orthorhombic AgCu₃Nb₆ (space group #38), -2.25% (010) biaxial strain by DFT (PBEsol) -> atomic volume 15 Å³/atom